According to r2SCAN+rVV10, BaZrH2Cl8 (space group P-1) has a closest H–Cl contact distance of 1.34 Å, a closest Zr–Cl contact distance of 2.45 Å and a closest Ba–Cl contact distance of 3.03 Å. According to r2SCAN+rVV10, Gd2SbI2 (space group P-3m1) has a closest Gd–Sb contact distance of 3.04 Å and a closest Gd–I contact distance of 3.18 Å.